crystal	symmetry	method	remark	result
hexagonal TiSe	P-6m2	r²SCAN	-	sunlight absorbed by an opaque piece 51 %; daylight through a 10 nm film 25 %; width of hyperbolic range 0.00 eV; mean interband ε2 from 800 to 2500 nm 25
trigonal La2Pt6Al	P-3m1	r²SCAN	metallic, and in good metals electrons carry most of the heat	bulk over shear modulus 3.23; longitudinal sound speed 3.87 km/s; transverse sound speed 1.81 km/s; mean sound speed 2.04 km/s; Debye temperature 228 K; minimum lattice thermal conductivity 0.59 W/(m K)
monoclinic BaCo2Cl6	C2/c	r²SCAN+U+rVV10	-	mean Bader charge (Ba) 1.63 e; mean Bader charge (Co) 1.23 e; mean Bader charge (Cl) -0.68 e
monoclinic Na2CoCl2F2	C2/m	r²SCAN+U	-	hole mass (along b) 5.9 m_e; hole mass (at 17° from [10−1]) 13 m_e; hole mass (at 20° from [101]) 33 m_e
tetragonal Hf10MnSb5	I422	r²SCAN	-	net magnetic moment 0.00 μB/atom
cubic Cd6NiO8	Fm-3m	r²SCAN+U	-	volume 13.1 Å³/atom
orthorhombic SrLa3Ni2O8	Amm2	r²SCAN+U shifted to the HSE06 gap	-	refractive index at 589 nm (along a) 1.94; refractive index at 589 nm (along b) 1.86; refractive index at 589 nm (along c) 2.28
tetragonal Ag2HgI4	P-42m	r²SCAN+rVV10 shifted to the HSE06 gap	-	calculated onset above band gap 0.02 eV; onset of direct absorption at 10 per μm 2.93 eV; direct absorption at 589 nm 2.1 per μm; efficiency of an ideal solar cell 0.5 μm thick by direct absorption 21.1 %
monoclinic Hg3Ga2I2	P2/m	r²SCAN+rVV10	-	quadrupole coupling size (I) 462 MHz; highest NQR line (I) 138 MHz
monoclinic Nd2Fe2Si2C	C2/m	r²SCAN	4f moments left out	log moment slope with log volume 1.74; hydrostatic bulk modulus 88.0 GPa
CsDyVBr6	P312	r²SCAN+U+rVV10	-	electron mass (in the ab plane) 6.5 m_e; electron mass (along c) 12 m_e
orthorhombic SrLaAgTe2Se	Cmcm	r²SCAN+rVV10	-	gap slope with pressure -50.2 meV/GPa; calculated gap slope with log volume 2.21 eV; calculated least direct gap slope with log volume 1.30 eV; hydrostatic bulk modulus 44.1 GPa
tetragonal LiYOSe	P4/nmm	r²SCAN shifted to the HSE06 gap	-	onset of direct absorption at 1 per μm 4.35 eV; calculated onset above band gap 0.82 eV; onset of direct absorption at 10 per μm 4.48 eV; direct absorption at 589 nm 0.00 per μm; efficiency of an ideal solar cell 0.5 μm thick by direct absorption 0.0 %
RbTaSi3O9	P-6c2	r²SCAN shifted to the HSE06 gap	-	onset of direct absorption at 1 per μm 6.04 eV; calculated onset above band gap 0.01 eV; onset of direct absorption at 10 per μm 6.23 eV; direct absorption at 589 nm 0.00 per μm; efficiency of an ideal solar cell 0.5 μm thick by direct absorption 0.0 %
tetragonal La2Ni2In	P4/mbm	r²SCAN	-	permittivity at 633 nm (ε1) -2.8; permittivity at 633 nm (ε2) 19
K2SrNpS4	P2/m	r²SCAN+rVV10	-	electron mass (along b) 4.9 m_e; electron mass (at 3° from a) 11 m_e